Nb<sub>6</sub>InSn [P-4m2], 2 + 2 superlattice; TM (remark: doubtful: the average over energy may be far from the value at the Fermi level itself, and can even change the other way); DOS near E<sub>F</sub> (about ±0.4 eV) 1.234 states/eV per atom
CaYS<sub>2</sub> [P4/mmm]; r2SCAN; DOS near E<sub>F</sub> (about ±0.4 eV) 0.278 states/eV per atom
ordered Sn<sub>3</sub>Te<sub>0.5</sub>Se<sub>0.5</sub> [Pmmm], 1 + 1 superlattice; PBEsol+D3(BJ)+SOC (remark: doubtful); DOS near E<sub>F</sub> (about ±0.4 eV) 0.466 states/eV per atom
TaNbAu<sub>8</sub>Ag<sub>2</sub> [P4/mmm], 1 + 1 superlattice; PBEsol; DOS near E<sub>F</sub> (about ±0.4 eV) 0.465 states/eV per atom
LuIrAl2 [Cmcm]; PBEsol; DOS near E<sub>F</sub> (about ±0.4 eV) 0.529 states/eV per atom
NbRu<sub>2</sub>Al [P4/mmm]; TASK; DOS near E<sub>F</sub> (about ±0.4 eV) 0.163 states/eV per atom
TaMoN [P4/nmm]; PBEsol; DOS near E<sub>F</sub> (about ±0.4 eV) 0.281 states/eV per atom
HfTi<sub>6</sub>In [P-6m2]; WC; DOS near E<sub>F</sub> (about ±0.4 eV) 1.271 states/eV per atom
Zr<sub>6</sub>PtPd [Pm-3]; HSE12s; DOS near E<sub>F</sub> (about ±0.4 eV) 0.843 states/eV per atom
TaSe<sub>2</sub> [R-3m]; MS-B86bl; DOS near E<sub>F</sub> (about ±0.4 eV) 0.475 states/eV per atom
Au<sub>8</sub>CuAgIn<sub>2</sub> [Pmmm], 1 + 1 superlattice; mBEEF; DOS near E<sub>F</sub> (about ±0.4 eV) 0.298 states/eV per atom
Pd<sub>3</sub>CuAgSb [Pmmm], 1 + 1 superlattice; r2SCAN+SOC; DOS near E<sub>F</sub> (about ±0.4 eV) 0.380 states/eV per atom
ScCo2AlGa [Cmmm], 1 + 1 superlattice; LDA; DOS near E<sub>F</sub> (about ±0.4 eV) 0.732 states/eV per atom
Heusler MnCo<sub>2</sub>Si [Fm-3m]; HSE06; DOS near E<sub>F</sub> (about ±0.4 eV) 0.238 states/eV per atom; spin polarisation of the electronic states near the Fermi level 46.91 %; largest local magnetic moment (spin contribution) 3.428 μ_B; vs observed: ordered moment 3.57 μB (Heusler, for Mn)
Ti4NiPt [P4/mmm], 1 + 1 superlattice; LAK; DOS near E<sub>F</sub> (about ±0.4 eV) 0.696 states/eV per atom
Sc<sub>2</sub>NiPd [P4/mmm], 1 + 1 superlattice; LDA; DOS near E<sub>F</sub> (about ±0.4 eV) 0.719 states/eV per atom